DFT results

With HSE06, we obtain for Se substituting for Te (site 1 of 3) in Ag2SiTe3 (Cc) (1 in 18) a theoretical widest gap near the Fermi level of 1.012 eV and a theoretical gap between filled and empty levels of 1.012 eV.
With HSE06, we obtain for Pd6Te5S (R32, rhombohedral) a theoretical band gap of 0.00 eV.
With r2SCAN, we obtain for a (110)-oriented ScRhPtZn surface (F-43m, cubic) (8.8 Å film) a surface energy of 1.60 J/m2.
With PET-MAD-S 1.6 (machine-learned potential), we obtain for a (100)-oriented CsAc2F7 surface (Cmmm, orthorhombic) (11.6 Å film) a surface energy of 0.41 J/m2.
Calculations on Mo2CuAl3 (P6_3/mmc, hexagonal) with revTPSS yield a density of states within about 0.4 eV of the Fermi level of 0.479 states/eV per atom.
With PBEsol, we obtain for a (101)-oriented WCo5Al4 surface (P4/mmm, tetragonal) (10.9 Å film) a surface energy of 3.16 J/m2.
With r2SCAN, we obtain for As substituting for Se (next to 3 Al) in a sheet of InAlSe3 (8.33% As) (remark: doubtful) a work function of 6.52 eV.
Calculations on Cl substituting for Se in a sheet of Pd2Te2SeS (1 in 4) with optB88-vdW (remark: doubtful) yield a work function of 6.10 eV.
With MEAM (force field), we obtain for the (001) surface of TiPd8 (I4/mmm) (7.7 Å film) a surface energy of 2.03 J/m2.
Calculations on a (11-20)-oriented ordered Mg0.25Zn0.75Te surface (P3m1, trigonal) (10.8 Å film) with GAM yield an ionization energy of 5.31 eV.
Calculations on the (10-11) surface of LaYO3 (P6/mmm) (16.2 Å film) with PBEsol yield an electron affinity of 1.93 eV.
Calculations on a neutral N vacancy in Zr5Si3N (P-31m) (54-atom cell) with r2SCAN yield a mean outward shift of the defect site's first shell of neighbours of 0.074 Å and a largest shift of a host atom of 0.086 Å.
With HSE12s, we obtain for a (100)-oriented GdCuS2 surface (P2_1/c, monoclinic) (12.5 Å film) a theoretical band gap of 1.82 eV.
With r2SCAN, we obtain for Ni5Au4 (I4/mmm, tetragonal) a net magnetic moment of 0.33 μB/atom.
With PBEsol, we obtain for the neutral Au self-interstitial in Au2Ag (I4_1/amd, tetragonal) (24-atom cell) a density of states within about 0.4 eV of the Fermi level of 0.285 states/eV per atom.
Calculations on B-site S in CuAl2-type Cr2B (1 in 8) with HISS yield a density of states within about 0.4 eV of the Fermi level of 0.444 states/eV per atom.
With r2SCAN, we obtain for Sr2CaNi9 (R3m) a volume of 15.0 Å³/atom.
With LDA, we obtain for Te-site I (6-fold site) in GeAs2Te4 (R-3m, rhombohedral) (1 in 16) (remark: doubtful: it includes the strain energy of another functional's geometry) a substitution energy of 0.05 eV.
With PBEsol, we obtain for LaLuB4C4 (P4/m, tetragonal) a density of states within about 0.4 eV of the Fermi level of 0.180 states/eV per atom and an energy of mixing from LuB2C2 and LaB2C2 in the P4/mbm structure of 31.08 meV/atom.
Calculations on Se-site I in WMoS3Se (P-3m1, trigonal) (1 in 6) with r2SCAN+D3(BJ) (remark: doubtful: the moment doesn't fit the electron count, so bands are partly filled on this k-mesh) yield a net spin moment of the cell of 0.625 μB and a largest spin moment on one atom of 0.135 μB.
Calculations on SnSi4Ge4C (P1, triclinic) with PBE0 yield a theoretical band gap of 0.69 eV.
With r2SCAN+rVV10, we obtain for a (11-20)-oriented Be2Hf surface (P6/mmm, hexagonal) (5.7 Å film) (remark: doubtful: it includes the strain energy of another functional's geometry) a surface energy of 2.86 J/m2.
With HISS, we obtain for Mg14GaSn (P-6m2, hexagonal) a density of states within about 0.4 eV of the Fermi level of 0.355 states/eV per atom.
Calculations on a (001)-oriented TiNb10 surface (C2/m, monoclinic) (12.3 Å film) with HSE06 yield a density of states within about 0.2 eV of the Fermi level of 1.046 states/eV per atom.